{"formula": "*CH3C(CH2)CHC(CH2)CH2 → *CH3C(CH)CHC(CH2)CH2 + *H over Ru(10-15)", "xc": "RPBE//rev-vdW-DF2", "remark": "not checked against measurements", "reaction energy with each species adsorbed separately [eV]": 0.20}
{"formula": "(101) surface of α-cristobalite SiO2 with 4.9 Q³ silanols per nm²", "case": "reaction O-SiHCl2* + NH2 → O-SiCl2* + NH3 (hydrogen abstraction by a radical; following O-H* + SiHCl3 → O-SiHCl2* + HCl; the grafted Si is bonded to one O of the surface), in-plane supercell area of 1.63 nm²", "xc": "HSE06-D3(BJ)//r2SCAN+rVV10 with a ωB97M-V cluster correction", "remark": "not checked against measurements", "overall reaction energy ΔE (isolated reactants → isolated products) [eV]": -0.70, "reaction energy ΔE_r before product desorption, referenced to the separated reactants [eV]": -0.77, "desorption energy of the gaseous byproduct [eV]": 0.07}
{"formula": "*CH3NH2 → *CH3NH + *H over Mo(321)", "xc": "r2SCAN+rVV10//rev-vdW-DF2", "remark": "not checked against measurements", "reaction energy with each species adsorbed separately [eV]": -1.39}
{"formula": "reaction Ti(CH3NCH2)(N(CH3)2)Cl2* → Ti(N(CH3)2)Cl2* + CH3NCH2* on N/Ti-terminated TiN(100)", "xc": "rev-vdW-DF2", "remark": "this method puts whole depositions too far uphill", "reaction energy with each species adsorbed separately [eV]": 1.05}
{"formula": "reaction RhO(EtCp)* → RhO* + (EtCp)* on Rh(111)", "xc": "RPBE//rev-vdW-DF2", "remark": "this method puts whole depositions too far uphill", "reaction energy with each species adsorbed separately [eV]": 0.83}